DFT results

additional B atom in a-WN, in one cell, at the most stable site, with nearby atoms N 1.45, N 1.47, N 1.48, W 2.50, W 2.69, W 2.82, W 2.92 Å away / r²SCAN (remark: a most stable site has a host atom moved to another place, and a lower one may have been missed; a learned potential made the glass) / vibration frequency of the softest of the three boron modes in a static host: 470 cm-1 / frequency of the second-lowest of the three boron vibrational modes with the host held fixed: 901 cm-1 / boron vibrational wavenumber in the fixed host (highest of three modes): 995 cm-1